{"compound": "2-atom Au nanocluster on the CH3-capped Si(111) surface, one CH3 per top Si atom", "system": "lowest form found, unreacted with the surface", "method": "rev-vdW-DF2", "remark": "the same calculation in r2SCAN+rVV10 missed its lab check; may include a change of the surface itself; an atom lies within the surface; includes the cost of raising sunken adatoms to the surface; the intact adatom is only metastable", "average adatom–adatom binding energy per atom of the cluster, isolated-adatom reference (positive = attractive) [eV]": 1.08, "ΔE for detaching one adatom to infinite separation on the surface [eV]": 2.16}
{"compound": "GeSe2 with an amorphous structure", "system": "reaction Ge-Se + H2O → Ge-OH + H-Se of one molecule with one Ge-Se bond, at one 2.41 Å bond picked for a low transition state, with the attacked Ge bonded to 4 Se, and the leaving Se to 2 Ge at an angle of 108° to the bond", "method": "transition-state theory on r2SCAN+rVV10", "remark": "not checked against measurements; a learned potential made the glass; the highest of 2 saddles; no tunnelling or back reaction", "log10 of the frequency factor in s⁻¹ at 900 °C, zero-point term included": 11.5}
{"compound": "diamond(110) with H covering the rest of the surface", "system": "reaction CH3* → CH2* + H* (decomposition of an adsorbed fragment; the group's H moves to a surface C atom that is bonded to its site) at two bonded surface atoms (C-CH3 and bare C), 1.07 nm² cell", "method": "HSE06-D3(BJ)//r2SCAN+rVV10", "remark": "not checked against measurements", "reaction energy (E_products − E_reactants) [eV]": -0.02}
{"compound": "zinc-blende AsB", "system": "interstitial aluminum (Al_i) diffusion, path: the lowest for long-range travel, charge +3", "method": "r²SCAN", "remark": "not checked against measurements", "energy barrier to migration with the cell volume changed hydrostatically by -1.5% [eV]": 2.172, "energy barrier to migration with the cell volume changed hydrostatically by +1.5% [eV]": 2.055, "lowest migration barrier over all orientations under -2% biaxial strain in the (001) plane [eV]": 2.225, "lowest migration barrier over all orientations under +2% biaxial strain in the (001) plane [eV]": 1.985, "migration energy at -1% strain under uniaxial stress along [110], most favorable orientation [eV]": 2.110, "migration energy at +1% strain under uniaxial stress along [110], most favorable orientation [eV]": 2.054}
{"compound": "a-GaZnO (Ga:Zn = 1:1)", "system": "O atom (bonded to 2 Ga and 1 Zn; 2.41 Å from the defect) at interstitial H (charge -1; as a hydroxyl; nearest metals Zn at 2.4 Å, Zn at 2.5 Å, Ga at 2.6 Å, Ga at 2.8 Å and Zn at 3.0 Å)", "method": "r²SCAN", "remark": "such values missed their lab check; a learned potential made the glass; metals trap two of the electrons; includes a lasting rearrangement of the glass", "C_Q(¹⁷O) [MHz]": 4.96, "EFG asymmetry parameter η": 0.40}
{"compound": "freestanding ZnO thin film with (0001) orientation and 6 cation layers derived from the wurtzite structure (P63mc)", "system": "2×2 cell, with 1 × (F⁻ added on the positive face and H⁺ added on the negative face) per 36 Å² cell", "method": "r2SCAN+rVV10", "remark": "not checked against measurements", "mean Bader charge of the cations in cation layer 1 from the face the polarization points toward [e]": 1.27, "mean Bader charge of the cations in cation layer 2 from the face the polarization points toward [e]": 1.26, "mean Bader charge of the cations in cation layer 3 from the face the polarization points toward [e]": 1.27, "mean Bader charge of the cations in cation layer 4 from the face the polarization points toward [e]": 1.27, "mean Bader charge of the cations in cation layer 5 from the face the polarization points toward [e]": 1.27, "mean Bader charge of the cations in cation layer 6 from the face the polarization points toward [e]": 1.29}
{"compound": "initially bare anatase TiO2(001), after adsorbing 7.0 HCl per nm²", "system": "1.28 nm² cell", "method": "RPBE//r2SCAN+rVV10", "remark": "a rebuilt layer, which a real surface needn't reach; the starting surface has a lower form", "surface-modification-induced change in vacuum level relative to the electrostatic potential at the slab center [eV]": 0.91}
{"compound": "subsurface interstitial N in stepped Ru(10-15)", "system": "the most weakly bound atom of an adsorbed layer of 9.9 N atoms/nm² (10 per cell), with the others left on the surface, most stable site up to 2.15 Å deep", "method": "BEEF-vdW on rescaled rev-vdW-DF2 geometries", "remark": "the same calculation in rev-vdW-DF2 missed its lab check on pure metals; reference state: metastable, as a structure with two adatoms bonded lies lower", "ΔE vs. N(ads) [eV]": 0.10}
{"compound": "non-crystalline SiO2 bearing 4.1 fluorine atoms per nm²", "system": "etch step (*O)2SiF2 + ClF3(g) → (*O)SiF3 + *OClF2 (ClF3 breaking the Si-O back bond; once the site has reacted with 1 HF), at the Si that starts bonded to F at 1.56, F at 1.57, O at 1.60 and O at 1.60 Å, whose 1.60 Å bond breaks, 1.45 nm² cell", "method": "transition-state theory on HSE06-D3(BJ)//r2SCAN+rVV10 with a CCSD(T) cluster correction", "remark": "r2SCAN+rVV10 missed its lab check on barriers; a lower path may exist; one patch of a glass that a learned potential made; one site of one small amorphous model; the surface is metastable, as it has a lower form", "log10 of the elementary-step rate per free surface site in s⁻¹ from the gas at p = 1 Torr and T = 25 °C": -9.5, "log10 of the elementary-step rate per free surface site in s⁻¹ from the gas at p = 1 Torr and T = 250 °C": -5.3, "log10 of the elementary-step rate per free surface site in s⁻¹ from the gas at p = 1 Torr and T = 600 °C": -2.9, "base-10 logarithm of the first-order rate constant in s⁻¹ for reaction of the adsorbed reactant at 25 °C": -2.4, "base-10 logarithm of the first-order rate constant in s⁻¹ for reaction of the adsorbed reactant at 250 °C": 3.5, "base-10 logarithm of the first-order rate constant in s⁻¹ for reaction of the adsorbed reactant at 600 °C": 6.6}
{"compound": "reaction Al(CH2CHCH2)(N(CH3)2)2* → Al(CH2CHCH2)(N(CH3)2)* + N(CH3)2* on Al-terminated Ni2Al3(10-11)", "method": "harmonic transition-state theory on RPBE//rev-vdW-DF2", "log10(k_f/s⁻¹) at 200 °C": 6.9, "log10(k_f/s⁻¹) at 300 °C": 8.0, "log10(k_f/s⁻¹) at 400 °C": 8.8, "log10 of the site-normalized backward rate constant in s⁻¹ at unit coverages, 300 °C": -1.1, "log10 of the reactive sticking coefficient at 300 °C": -1.6}
{"compound": "polar orthorhombic (Pca21) HfO2 with Lu on 6.25% of the cation sites and compensating vacancies on 1.56% of the O sites", "system": "(111) film at 0% biaxial strain, one quasi-random Hf30Lu2O63 cell, uniform polarization reversal through the tetragonal structure", "method": "r²SCAN", "remark": "the same calculation in r2SCAN+rVV10 missed its lab check; real films switch at far lower fields", "forward intrinsic coercive field (maximum-slope estimate from the switching path) [MV/cm]": 15.0, "intrinsic coercive field from the maximum slope of the switching path, backward [MV/cm]": 14.3}
{"compound": "Ge(100)-(2×1), with one H on each dimer atom", "system": "reaction Ge-H* + GaMe3 → Ge-Me* + GaHMe2 (ligand's swap with surface hydrogen), 1.28 nm² cell", "method": "r2SCAN+rVV10", "zero-point vibrational energy (ZPVE) correction to the barrier height, measured from the adsorbed state [eV]": 0.01, "ZPE contribution to the saddle-point energy relative to the separated reactants [eV]": 0.06, "ZPE contribution to the adsorption energy of the precursor state before reaction [eV]": 0.05, "ZPE contribution to the overall reaction energy, with reactants and products both at infinite separation [eV]": 0.01}
{"compound": "WSi2", "space_group": "I4/mmm", "system": "C11b structure, in tension along [111], other stresses relaxed", "method": "r²SCAN", "tensile modulus at low strain [GPa]": 532}
{"compound": "wurtzite-type AlN with calcium substituted on 16.7% and tin on 16.7% of the cation sites", "system": "stress-free, one quasi-random Al32Ca8Sn8N48 cell, lowest unconstrained path found for polarization reversal in 48 formula units", "method": "LDA", "remark": "not checked against measurements", "energy barrier for polarization reversal [meV per formula unit]": 60.8}
{"compound": "reaction Cu(dmap)2* → Cu(dmap)* + dmap* on Al-terminated θ-CuAl2(001) precovered with 5.5 CH3 per nm²", "system": "1.83 nm² cell, dmap: 1-dimethylamino-2-propoxide", "method": "rev-vdW-DF2", "remark": "this method missed its lab check on clean surfaces' barriers; the surface itself rearranges; the layer rearranges into a higher form than its reference, and a lower one may exist; the clean surface's value is doubtful", "change in transition-state energy from the clean surface, with both energies relative to the gas [eV]": 1.21}
{"compound": "a-InZnO (In:Zn = 1:1)", "system": "O atom (bonded to 2 In and 1 Zn at 1.92 to 2.25 Å), defect-free, quenched sample 7", "method": "r²SCAN", "remark": "such values missed their lab check; a learned potential made the glass; the sign means little, as η is near 1", "C_Q(¹⁷O) [MHz]": -4.37, "EFG asymmetry parameter η": 0.96}